{"formula": "Ga2AlAs3", "sg": "I-4m2", "case": "at 1 GPa", "xc": "r2SCAN", "unit-cell edge length a [angstrom]": 3.997, "unit-cell edge length c [angstrom]": 16.90, "crystallographic density D_x [g/cm3]": 4.812, "average nearest-neighbor distance [angstrom]": 2.443, "shortest center-to-vertex distance in the Ga coordination polyhedron [angstrom]": 2.444, "maximum first-shell bond length around gallium [angstrom]": 2.448}
{"formula": "Ag2ZnSiO4", "sg": "I-42m", "xc": "r2SCAN", "unit-cell edge length a [angstrom]": 4.324, "unit-cell edge length c [angstrom]": 10.95, "crystallographic density D_x [g/cm3]": 6.055, "average nearest-neighbor distance [angstrom]": 1.860}
{"formula": "AuNO2F6", "sg": "P2/m", "case": "at 0.5 GPa", "xc": "r2SCAN+D3(BJ)", "unit-cell edge length a [angstrom]": 4.736, "unit-cell parameter b [angstrom]": 5.500, "unit-cell edge length c [angstrom]": 4.840, "crystallographic density D_x [g/cm3]": 4.704, "average nearest-neighbor distance [angstrom]": 1.669, "shortest center-to-vertex distance in the Au coordination polyhedron [angstrom]": 1.906}
{"formula": "CaPdNiP2", "sg": "F222", "xc": "r2SCAN", "unit-cell edge length a [angstrom]": 5.693, "unit-cell parameter b [angstrom]": 5.695, "unit-cell edge length c [angstrom]": 9.524, "crystallographic density D_x [g/cm3]": 5.746, "average nearest-neighbor distance [angstrom]": 2.455, "mean nearest-neighbour (NN) distance of nickel for a coordination number of 4 [angstrom]": 2.378}